Formula; Case; Method; Remark; O vacancy filling energy relative to ½N2 (q = 0 empty, q = -1 filled, EF at the CBM, negative if exothermic) [eV]; O vacancy filling energy relative to ½N2 (q = +2 empty, q = -1 filled, EF at the CBM, negative if exothermic) [eV]
N_O in low-density a-InGaZnO4 (4.75 g/cm³); O site originally coordinated by two Ga at 1.83 and 1.85 Å and one Zn at 1.90 Å; DFT-r2SCAN; "a learned potential made the glass; not checked against measurements, and a related check on crystals missed; one site in one model; in a larger cell the conduction band may take its electrons"; 0.71; 0.42